ωB97M-V/SMD//B3LYP-D4 predicts that the fourth transition state in the aqueous cleavage of the Ge-O bond of Ge(OH)F2-OSiH3 (a cluster model of SiGe's oxide) by H3PO4 (3 further explicit waters, etchant at 1 mol/L, associative path; at this point: H transfer) has a Wiberg bond index (WBI) for the Ge-O bond to the departing group of 0.35, a central Ge atomic charge (IAO) of 1.77 e and an intrinsic atomic orbital (IAO) charge of the departing oxygen of -0.82 e.

r2SCAN gives Hf on Os's site in Os in P63/mmc a net Bader charge of hafnium of 1.70 e, a Hf magnetic moment of 0 μB, a trace of the relaxation volume tensor of 5.4 Å3 and a nearest Hf–Os separation of 2.73 angstrom.

optB88-vdW//rev-vdW-DF2 predicts that the reaction Ti(N(CH3)2)2Cl2* → Ti(N(CH3)2)2Cl* + Cl* on Al-terminated Al3Ti(110) precovered with 17.9 Ti per nm² (1.4 nm² cell) (remark: the same calculation in rev-vdW-DF2 missed its lab check on clean surfaces' barriers; the surface itself rearranges; the program warned about an electronic state; the layer rearranges into a lower form than its reference) has a coverage-induced shift of the transition-state energy from its clean-surface value, both relative to the gas phase of -4.02 eV.

rev-vdW-DF2 predicts that one Pd atom filling a single W vacancy 3.1 Å beneath the Si-terminated (112) facet of tetragonal-phase WSi₂ has a height of the palladium atom over the uppermost atoms of the pristine surface of -3.27 angstrom, a shift of Pd from its lattice site of 0.13 angstrom, a Pd–Si NN distance of 2.54 angstrom, a Bader charge of the palladium atom of -0.65 e and a maximal displacement magnitude among host atoms of 0.26 angstrom.